Calculated properties

MoOCl3* → MoOCl2* + Cl* on Mo(110) precovered with 10.7 NH/nm², in-plane cell area 1.12 nm²
functional: harmonic transition-state theory on r²SCAN+rVV10//rev-vdW-DF2
remark: the same calculation in rev-vdW-DF2 missed its lab check on clean surfaces' barriers; the layer rearranges into a higher form than its reference, and a lower one may exist; may be too fast, as any rise to the separated fragments isn't counted
log10 γ (reaction probability per gas-phase collision with the surface, no blocking by the layer, 300 °C): 0.0

the reaction CH3CH2I* → C2H5* + I* on Rh(111) precovered with 1.9 (EtCp) per nm², 1.57 nm² cell
functional: harmonic transition-state theory on rev-vdW-DF2
remark: this method missed its lab check on clean surfaces' barriers; any barrier to entering the layer is left out
log10 γ (reaction probability per gas-phase collision with the surface, no blocking by the layer, 300 °C): 0.0

reaction CoCp(CO)2* → Co(CO)2* + (Cp)* on Si-terminated CoSi2(111) precovered with 5.4 CH3 per nm², in-plane cell area 1.49 nm²
functional: harmonic transition-state theory on RPBE//rev-vdW-DF2
remark: the surface itself rearranges; may be too fast, as any rise to the separated fragments isn't counted; DFT didn't follow the whole path
log10 γ (reaction probability per gas-phase collision with the surface, no blocking by the layer, 300 °C): -14.6

CH3CH2I* → C2H5* + I* on Ru(0001) precovered with 1.3 cod nm⁻², 1.59 nm² cell, cod: 1,5-cyclooctadiene
functional: harmonic transition-state theory on optB88-vdW//rev-vdW-DF2
remark: the same calculation in rev-vdW-DF2 missed its lab check on clean surfaces' barriers; any barrier to entering the layer is left out; further bonds break past the saddle
log10 γ (reaction probability per gas-phase collision with the surface, no blocking by the layer, 300 °C): 0.0

reaction Ni(iPr-dad)2* → Ni(iPr-dad)* + iPr-dad* on Ni/Si-terminated NiSi(111) precovered with 3.9 I per nm², 1.54 nm² cell, iPr-dad: 1,4-diisopropyl-1,4-diazabutadiene
functional: harmonic transition-state theory on rev-vdW-DF2
remark: this method missed its lab check on clean surfaces' barriers; a lower path may have been missed; any barrier to entering the layer is left out; may be too fast, as any rise to the separated fragments isn't counted
log10 γ (reaction probability per gas-phase collision with the surface, no blocking by the layer, 300 °C): -4.5

reaction Ir(EtCp)(cod)* → Ir(cyclo[CCH2CH2CHCHCH2CH2CH])(EtCp)* + H* on Ir(211) precovered with 5.5 H per nm², 1.82 nm² cell, cod: 1,5-cyclooctadiene
functional: harmonic transition-state theory on r²SCAN+rVV10//rev-vdW-DF2
remark: the same calculation in rev-vdW-DF2 missed its lab check on clean surfaces' barriers; the barrier may be far too high, as the path may not begin at the reactant's lowest pose; any barrier to entering the layer is left out; may be too fast, as any rise to the separated fragments isn't counted
log10 γ (reaction probability per gas-phase collision with the surface, no blocking by the layer, 300 °C): 0.0

reaction Al(N(CH3)2)2(Cp)* → Al(N(CH3)2)(Cp)* + N(CH3)2* on Al-terminated NiAl(100)
functional: harmonic transition-state theory on RPBE//rev-vdW-DF2
log10 γ at 300 °C, γ = reaction probability per gas-surface collision: 0.0

reaction AlH3(N(CH3)3)* → AlH3* + N(CH3)3* on Al-terminated γ-TiAl(110) precovered with 3.7 N(CH3)2 per nm², in-plane cell area 1.37 nm²
functional: harmonic transition-state theory on RPBE//rev-vdW-DF2
remark: the barrier may be far too high, as the path may not begin at the reactant's lowest pose; the layer rearranges into a higher form than its reference, and a lower one may exist; the barrier may be far too high, as the top wasn't joined to the reactant; no saddle, as the path falls straight to the products; may be too fast, as any rise to the separated fragments isn't counted
log10 γ (reaction probability per gas-phase collision with the surface, no blocking by the layer, 300 °C): -10.6

SiH3CH3* → CH3* + SiH3* step on Si-terminated TaSi2(10-12) already holding 3.9 N(CH3)2* per nm², in-plane cell area 1.53 nm²
functional: harmonic transition-state theory on optB88-vdW//rev-vdW-DF2
remark: the same calculation in rev-vdW-DF2 missed its lab check on clean surfaces' barriers; the layer rearranges into a higher form than its reference, and a lower one may exist; only an estimate, as no saddle converged
log10 γ (reaction probability per gas-phase collision with the surface, no blocking by the layer, 300 °C): -24.1

Ni(CH2CHCH2)2(ads) → Ni(CH2CHCH2)(CH2CHCH)(ads) + H(ads) on NiSi2(111) (Si termination, Ni precoverage 15.6 nm⁻²), in-plane cell area 1.15 nm²
functional: harmonic transition-state theory on r²SCAN+rVV10//rev-vdW-DF2
remark: the same calculation in rev-vdW-DF2 missed its lab check on clean surfaces' barriers; the barrier may be too low, as DFT didn't follow the whole path; may be too fast, as any rise to the separated fragments isn't counted
log10 γ at 300 °C, γ = reaction probability per gas-surface collision: 0.0